{"compound": "ordered PtS0.75Se1.25", "space_group": "No. 156", "system": "+2.4% (0001) biaxial strain", "method": "TPSS", "density of states within about 0.4 eV of the Fermi level [states/eV per atom]": 0.233}
{"compound": "Ta6CN5", "space_group": "No. 10", "system": "pressurized to 3 GPa", "method": "DFT-PBEsol", "density of states within about 0.4 eV of the Fermi level [states/eV per atom]": 0.374}
{"compound": "ordered Ta0.5Nb0.5C", "space_group": "No. 8", "method": "DFT-PBEsol", "density of states within about 0.4 eV of the Fermi level [states/eV per atom]": 0.335}
{"compound": "ordered W0.75Mo0.25S0.5Te1.5", "space_group": "No. 6", "method": "DFT-PBEsol", "density of states within about 0.4 eV of the Fermi level [states/eV per atom]": 0.316}
{"compound": "TiMoN2", "space_group": "No. 9", "method": "DFT-r2SCAN", "density of states within about 0.4 eV of the Fermi level [states/eV per atom]": 0.379}
{"compound": "Ni3TlTe3", "space_group": "No. 176", "method": "TPSS", "density of states within about 0.4 eV of the Fermi level [states/eV per atom]": 0.809}
{"compound": "manganese gallium nitride", "space_group": "No. 123", "system": "in the Mn3NiN lattice", "method": "DFT-PBEsol", "remark": "doubtful: the cells may be in different spin or electronic states, so their differences needn't come from the stated change", "density of states within about 0.4 eV of the Fermi level [states/eV per atom]": 0.914, "largest spin moment on one atom [μB]": 1.518, "experiment": "unstrained Mn3GaN (cubic, Pm-3m): ordered moment 2.34 μB (for Mn, 4.2 K)"}
{"compound": "PbGe5C2", "space_group": "P3m1", "method": "DFT-r2SCAN", "density of states within about 0.4 eV of the Fermi level [states/eV per atom]": 0.169}
{"compound": "In2B5AlN8", "space_group": "No. 156", "method": "DFT-PBE", "density of states within about 0.4 eV of the Fermi level [states/eV per atom]": 0.060}
{"compound": "Ta2MoReS8", "space_group": "No. 8", "system": "+2.4% (100) biaxial strain", "method": "PBE+D3(BJ)", "remark": "doubtful", "density of states within about 0.4 eV of the Fermi level [states/eV per atom]": 0.238}
{"compound": "Li7Pb2", "space_group": "No. 65", "system": "uniaxial [100] strain of +1.5%", "method": "DFT-PBE", "density of states within about 0.4 eV of the Fermi level [states/eV per atom]": 0.215}
{"compound": "Pt2GeSi", "space_group": "Pm", "system": "at 6 GPa", "method": "DFT-PBEsol", "density of states within about 0.4 eV of the Fermi level [states/eV per atom]": 0.248}
{"compound": "ordered WReS0.5Se3.5", "space_group": "No. 156", "method": "MS2", "density of states within about 0.4 eV of the Fermi level [states/eV per atom]": 0.526}
{"compound": "WMo5C6", "space_group": "No. 38", "system": "under uniaxial strain of -1.5% in the [001] direction, other dimensions fixed", "method": "DFT-PBE", "density of states within about 0.4 eV of the Fermi level [states/eV per atom]": 0.208}
{"compound": "Hf2ZrC3", "space_group": "No. 63", "system": "-2.4% (001) biaxial strain", "method": "DFT-r2SCAN", "density of states within about 0.4 eV of the Fermi level [states/eV per atom]": 0.117}
{"compound": "TaSiCSn", "space_group": "No. 156", "system": "pressurized to 5 GPa", "method": "WC", "density of states within about 0.4 eV of the Fermi level [states/eV per atom]": 0.691}
{"compound": "Si2CGe", "space_group": "No. 156", "system": "pressurized to 8 GPa", "method": "optB86b-vdW", "density of states within about 0.4 eV of the Fermi level [states/eV per atom]": 0.269}
{"compound": "Ni2AlO4", "space_group": "Fd-3m", "method": "MS2", "density of states within about 0.4 eV of the Fermi level [states/eV per atom]": 0.413, "spin polarisation near the Fermi level [%]": 99.77, "largest spin moment on one atom [μB]": 1.339}
{"compound": "ordered Ni2Ge0.5Si0.5", "space_group": "No. 26", "system": "-1.6% (100) biaxial strain", "method": "DFT-PBEsol", "density of states within about 0.4 eV of the Fermi level [states/eV per atom]": 0.437, "energy relative to the unstrained cell [meV/atom]": 5.334, "mean in-plane stress, positive in tension [GPa]": -4.956}
{"compound": "filled skutterudite LaOs4P12", "method": "DFT-PBE", "remark": "doubtful", "density of states within about 0.4 eV of the Fermi level [states/eV per atom]": 0.233}
{"compound": "beta-silver telluride", "system": "-0.8% (010) biaxial strain", "method": "SCAN", "remark": "doubtful", "density of states within about 0.4 eV of the Fermi level [states/eV per atom]": 0.058}
{"compound": "YMn3Ta3Ge6", "space_group": "No. 183", "method": "DFT-PBEsol", "density of states within about 0.4 eV of the Fermi level [states/eV per atom]": 0.475, "spin polarisation near the Fermi level [%]": 9.35, "largest spin moment on one atom [μB]": 2.053}
{"compound": "Ta2W2Se7Te", "space_group": "P1", "system": "+2.4% uniaxial strain along [001], other dimensions held", "method": "revTPSS", "remark": "doubtful", "density of states within about 0.4 eV of the Fermi level [states/eV per atom]": 0.476}
{"compound": "TaMnB4", "space_group": "No. 186", "system": "spin-polarized, FM", "method": "DFT-PBE", "density of states within about 0.4 eV of the Fermi level [states/eV per atom]": 0.382, "spin polarisation near the Fermi level [%]": 20.76, "largest spin moment on one atom [μB]": 1.463}